compound; space group; system; theory; result
Rb2Na2Cd2Te3Se; Pm; -; PBEsol; "directional harmonic mean hole mass ⟨1/mh*⟩⁻¹ 0.438 m_e; highest zone-center phonon frequency of the computed cell 207.0 cm-1"
AlZnCu₂Se₄; I4̄2m; neutral Zn_Se defect, 32-atom cell; r2SCAN+SOC; density of states within about 0.4 eV of the Fermi energy 0.394 states/eV per atom
In₃AuLa; Fmm2; -; r²SCAN; volume per atom 25.5 Å3/atom
CuI₂O₆; P2₁/m; -; mBEEF; maximum local spin moment 0.703 μB